{"formula": "ordered HgSe0.75S0.25", "sg": "Cc, monoclinic", "xc": "r2SCAN+D3(BJ)", "density [g/cm³]": 8.364, "mean distance to the nearest neighbour [Å]": 2.467, "lattice constant a [Å]": 8.696, "lattice constant b [Å]": 14.92, "lattice constant c [Å]": 7.866, "β of the conventional cell [°]": 123.5}
{"formula": "IrCo2GeSi2", "sg": "Amm2", "xc": "LDA", "remark": "doubtful: it includes the strain energy of another functional's geometry", "formation energy [eV per atom]": -0.34}
{"formula": "Sc2YSe", "sg": "R3m, rhombohedral", "xc": "PBEsol", "formation energy [eV per atom]": -0.78}
{"formula": "MoIrCu4", "sg": "F-43m", "xc": "PET-OMAD-S (machine-learned potential)", "lowest optical phonon at the zone centre (negative if imaginary) [cm⁻¹]": 87.90}
{"formula": "RbMgP", "sg": "P4/nmm, tetragonal", "xc": "LDA", "hole mass (harmonic mean over directions) [m_e]": 0.682}
{"formula": "Cd2SnPbPAs3", "sg": "P1", "case": "+3% biaxial strain in the (001) plane, other dimensions held", "xc": "PET-OMat-S (machine-learned potential)", "energy relative to the unstrained cell [meV/atom]": 15.26, "mean in-plane stress, positive in tension [GPa]": 2.583}
{"formula": "MgHg4S5", "sg": "P3m1", "case": "P3m1 order with 20% unlike pairs", "xc": "r2SCAN-L", "remark": "doubtful: it includes the strain energy of another functional's geometry", "formation energy [eV per atom]": -0.43}
{"formula": "YTeSe2O", "sg": "P4/nmm", "xc": "PBEsol", "density of states within about 0.2 eV of the Fermi level [states/eV per atom]": 0.148}
{"formula": "Mg6Te5Se", "sg": "C2/m, monoclinic", "case": "uniaxial [010] strain of -1.2%", "xc": "TASK", "remark": "doubtful", "mean electron effective mass [electron masses]": 0.28}
{"formula": "VSn2S6", "sg": "R-3, rhombohedral", "xc": "rVV10", "volume [Å³ per atom]": 21.8}
{"formula": "Fe3Co2Ni5", "sg": "P3m1, trigonal", "xc": "EAM (force field)", "elastic constant C44 [GPa]": 44.40, "Poisson's ratio (Hill average)": 0.337, "longitudinal speed of sound in a polycrystal [km/s]": 5.104, "transverse speed of sound in a polycrystal [km/s]": 2.530, "elastic Debye temperature [K]": 378.2}
{"formula": "ordered Ir2Te1.25S1.75", "sg": "P1, triclinic", "case": "-1.2% (001) biaxial strain", "xc": "r2SCAN", "longest distance from Te to its first shell of neighbours [Å]": 2.661, "strain normal to the (001) plane [%]": 0.770}
{"formula": "CdAl4SbAs3Se", "sg": "Pm, monoclinic", "xc": "PBE0-1/3", "calculated band gap [eV]": 2.82}
{"formula": "SrMgS2O8", "sg": "R-3, rhombohedral", "xc": "PBEsol", "volume [Å³ per atom]": 11.7}
{"formula": "BaCuSnF6", "sg": "C2, monoclinic", "xc": "MGGAC", "net magnetic moment [μB per atom]": 0.11}
{"formula": "MnFePtNi9", "sg": "P4mm, tetragonal", "xc": "WC", "remark": "doubtful: it includes the strain energy of another functional's geometry", "formation energy [eV per atom]": -0.08}
{"formula": "InGeP", "sg": "P63mc", "case": "-4.5% biaxial strain in the (11-20) plane", "xc": "PBEsol", "volume [Å³ per atom]": 20.3}
{"formula": "VCu", "sg": "P4/mmm, tetragonal", "xc": "r2SCAN", "remark": "doubtful", "mean distance to the nearest neighbour [Å]": 2.486, "lattice constant a [Å]": 2.486, "lattice constant c [Å]": 3.972}
{"formula": "BeZn3S2Se2", "sg": "R3m", "xc": "PET-MAD-S 1.6+D3(BJ) (machine-learned potential)", "shear modulus (Hill average) [GPa]": 36.72, "Young's modulus (Hill average) [GPa]": 94.43, "elastic constant C11 [GPa]": 128.1, "elastic constant C12 [GPa]": 47.03, "elastic constant C13 [GPa]": 41.19, "elastic constant C33 [GPa]": 146.5}
{"formula": "Sb7O5F11", "sg": "C2", "case": "at 7.5 GPa", "xc": "PBEsol", "hole mass (harmonic mean over directions) [m_e]": 4.896}
{"formula": "W2P3", "sg": "C2/m, monoclinic", "xc": "PBEsol", "density of states within about 0.2 eV of the Fermi level [states/eV per atom]": 0.328}
{"formula": "MgPt2Ni", "sg": "P4/mmm", "case": "spins ferromagnetic", "xc": "r2SCAN", "transverse speed of sound in a polycrystal [km/s]": 2.412, "elastic Debye temperature [K]": 332.1}
{"formula": "BaCu2GeS4", "sg": "I-42m, tetragonal", "xc": "MACE-MPA-0 (machine-learned potential)", "formation energy [eV per atom]": -0.76}
{"formula": "FeTlO3", "sg": "R-3", "case": "+1.5% shear strain between [1-100] and [11-20]", "xc": "PBEsol", "reflectance at 589 nm [%]": 35.30, "refractive index at 589 nm": 2.575, "extinction coefficient at 589 nm": 1.772, "refractive index at 193 nm": 1.487, "extinction coefficient at 193 nm": 1.540}